Simulation summary

r²SCAN gives hexagonal Ti₄SiN₃ (P6₃/mmc) a largest phonon frequency in the Brillouin zone of 599 cm-1, a DOS-weighted average phonon frequency ωav of 366 cm-1, a Debye temperature from the mean phonon frequency of 703 K, a width of the largest phonon bandgap of 91 cm-1, a zero-point energy of 68.1 meV per atom and a cV(298 K) of 0.581 J/(g K).
r²SCAN predicts that rhombohedral Nb₃NaCl₈ (R3̄m) (remark: has imaginary modes) has a minimum phonon frequency (negative if imaginary) of -38 cm-1, a largest phonon frequency in the Brillouin zone of 374 cm-1 and a frequency of the highest longitudinal optical (LO) mode at the Γ point of 374 cm-1.
r²SCAN gives cubic Ni₃Hf₃As₄ (I4̄3d) (at T = 300 K) a κL of 3.0 W/mK, an isotopically pure lattice thermal conductivity of 3.1 W/mK, a lattice thermal conductivity κL for 100 nm grains of 1.9 W/mK, a thermal diffusivity of the lattice of 1.2 mm²/s, an isochoric heat capacity per unit volume of 2.46 MJ/(m³ K) and a heat-capacity-weighted anharmonic phonon linewidth as a percentage of frequency of 1.2.
r²SCAN+rVV10 gives tetragonal BiMnK (P4/nmm) (at T = 300 K) a heat-carrier mean free path (median) of 43 nm, a median group velocity vg of the heat carriers of 1.5 km s⁻¹ and a τ_median of heat-conducting phonons of 27 ps.
r²SCAN+U predicts that rhombohedral NiMn₂Ti₃P₆O₂₄ (R3) (at T = 600 K) has a κL of 1.7 W/mK, an isotopically pure lattice thermal conductivity of 1.7 W/mK, a lattice thermal conductivity κL for 100 nm grains of 1.6 W/mK, a thermal diffusivity of the lattice of 0.58 mm²/s, an isochoric heat capacity per unit volume of 2.91 MJ/(m³ K) and a heat-capacity-weighted anharmonic phonon linewidth as a percentage of frequency of 6.9.
r²SCAN gives Al₃Li₄Ge₃O₁₂Cl sodalite (remark: signs depend on the cell's orientation) an optical-phonon contribution to the Pockels tensor element r41 of -0.16 pm/V.
r²SCAN+rVV10 predicts that orthorhombic DySI (Pmmn) (at T = 300 K) has a third-order force as a percentage of the second-order force for classical thermal displacements of 19, a percent 4-phonon contribution to τ⁻¹ of heat-carrying phonons of 23 and a coherence contribution to lattice thermal conductivity in percent of 3.
r²SCAN and r²SCAN+rVV10 predicts that orthorhombic MgN₂H₆Br₂ (Pnma) has a static εr of 5.4.